[DFT-r2SCAN] RuRh₄Pt₇ in P3̄m1, no. 164, Pd_Rh center (site 1 of 2), dopant: Pd, 25%: density of states within about 0.4 eV of the Fermi level = 1.450 states/eV per atom